[r2SCAN+rVV10] clean m-ZrO2(-111), etch step HCl(g) → Cl (on 1 Zr) + H (on 1 O) (HCl splitting its H-Cl bond, starting over Zr and O), surface area of 1.33 nm² per cell (remark: not checked against measurements): reaction energy (from the separated reactants to the product) = -2.06 eV
[RPBE//rev-vdW-DF2] MoO2(NH)Br* dissociation to MoO2NBr* and H* on the Mo/N termination of β-Mo2N(001) (remark: this method puts whole depositions too far uphill; the program warned about an electronic state): reaction energy (each species adsorbed separately) = 0.33 eV
[rev-vdW-DF2//r2SCAN+rVV10] bare W(110) slab, reaction SiH3(nBu) → SiH2(nBu)* + H* (SiH3(nBu) = butylsilane), A = 1.13 nm² per cell (remark: not checked against measurements): reaction energy (from the separated reactants to the adsorbed products, with the surface annealed) = -3.27 eV
[rev-vdW-DF2] the reaction Al(CH3)F2* → Al(CH3)F* + F* on Al/Co-terminated CoAl(110) (remark: this method puts whole depositions too far uphill): reaction energy (each species adsorbed separately) = 0.54 eV
[ωB97M-V//r2SCAN+rVV10] β-Si3N4(0001) surface terminated with 6.0 OH nm⁻² and 6.0 NH nm⁻², reaction OH* + aniline → NHPh* + H2O, A = 1.50 nm² per cell (remark: not checked against measurements; the slab has a lower form): reaction energy (from the separated reactants to the adsorbed products) = 0.19 eV, reaction energy (from the separated reactants to the separated products) = 0.66 eV, reaction energy (from the separated reactants to the separated products, with the surface annealed) = 0.30 eV, desorption energy of the gaseous product = 0.47 eV
[r2SCAN+rVV10//rev-vdW-DF2] reaction HCl* + O* → OH* + Cl* on Si-terminated hexagonal MoSi2(10-11) (remark: not checked against measurements): reaction energy (each species adsorbed separately) = -1.45 eV
[optB88-vdW//rev-vdW-DF2] the reaction CH2NH2* → CHNH2* + H* on Si/Ti-terminated C54-TiSi2(131) (axes a < b < c) (remark: not checked against measurements): reaction energy (each species adsorbed separately) = 0.16 eV
[rev-vdW-DF2] decomposition of adsorbed CH3I to adsorbed CH3 and adsorbed I on silicon-terminated TiSi(210) (indexed with b < c < a) (remark: not checked against measurements): reaction energy (each species adsorbed separately) = -0.93 eV